Crystal; System; Method; Remark; C_Q(⁷¹Ga) [MHz]
amorphous InGaZnO4; "Ga atom (bonded to 4 O; 3.67 Å from the defect) at an O vacancy (charge 0; the missing O was bonded to 1 In and 3 Zn; nearest metals Zn at 1.6 Å, Zn at 1.8 Å, In at 1.9 Å, Zn at 2.5 Å and Ga at 3.3 Å)"; HSE06 on r2SCAN geometries; "such values missed their lab check; a learned potential made the glass"; 13.2